{"formula": "decomposition of Si₂Cl₆* to SiCl₂SiCl₃* + Cl* over silicon-terminated TaSi₂(101̄2) with preadsorbed fluorine (15.7 atoms/nm²)", "case": "surface cell area 1.53 nm²", "xc": "RPBE//rev-vdW-DF2", "remark": "the surface itself rearranges; the layer rearranges into a lower form than its reference; the layer has a lower arrangement that the search missed; the barrier may be far too high, as the path may not begin at the reactant's lowest pose; counts from the reactant's rearranged layer; the top may be too high, as its layer is in a higher form than the reactant's; the search may have missed a lower arrangement of the layer; may include a further rebuilding of the surface; no saddle was found on the path; the reactant is unbound in this method, so this means little", "energy of the proposed path's top above the adsorbed reactant [eV]": 2.69}
{"formula": "sapphire (Al₂O₃)", "case": "C_Al-V_O complex, net magnetization 2 μB (q = -1), 1 μB (q = -2)", "xc": "DFT-HSE06", "remark": "the same atoms are lower as another defect; it has rearranged away from the named sites; such values missed their lab check", "emission width at 0 K (electron capture at charge -1) [eV]": 0.88, "emission width at 0 K (hole capture at charge -2) [eV]": 0.85}